Computed values

transition-state theory on rev-vdW-DF2//r2SCAN+rVV10 predicts that the etch step (*O)2SiF2 + FNO(g) → (*O)SiF3 + *ONO (FNO breaking the Si-O back bond; once the site has reacted with 1 HF) on (101) face of low cristobalite (SiO<sub>2</sub>) bearing 4.9 F atoms per nm² (1.63 nm² surface cell) (remark: r2SCAN+rVV10 missed its lab check on barriers; a lower path may exist) has a log10 of the rate of crossing the barrier in s⁻¹ (from the gas at 1 Torr, per free site, 25 °C) of -6.3, a log10 of the rate of crossing the barrier in s⁻¹ (from the gas at 1 Torr, per free site, 250 °C) of -3.4, a log10 of the rate of crossing the barrier in s⁻¹ (from the gas at 1 Torr, per free site, 600 °C) of -1.6 and a log10 of the rate constant of crossing the barrier in s⁻¹ (from the adsorbed state, 25 °C) of 2.2.
transition-state theory on rev-vdW-DF2//r2SCAN+rVV10 gives the reaction Ge2H6(g) → GeH3* + GeH3* (dissociative adsorption; the two halves go to facing atoms of two dimer rows) at whichever two nearby dimer atoms give the lowest path (bare Si and bare Si) on clean Si(001)-2×1 (4-dimer supercell) (1.18 nm² surface cell) (remark: r2SCAN+rVV10 missed its lab check on barriers; a spin crossing wasn't calculated; a state with two lone dangling bonds may have a lower, spin-polarized form) a log10 of the rate of crossing the barrier in s⁻¹ (from the gas at 1 Torr, per free site, 400 °C) of 1.8, a log10 of the rate of crossing the barrier in s⁻¹ (from the gas at 1 Torr, per free site, 600 °C) of 1.8, a log10 of the rate of crossing the barrier in s⁻¹ (from the gas at 1 Torr, per free site, 800 °C) of 1.9, a log10 of the rate of crossing the barrier in s⁻¹ (from the gas at 1 Torr, per free site, 1000 °C) of 2.0, a log10 of the rate constant of crossing the barrier in s⁻¹ (from the adsorbed state, 400 °C) of 8.3 and a log10 of the rate constant of crossing the barrier in s⁻¹ (from the adsorbed state, 600 °C) of 9.3.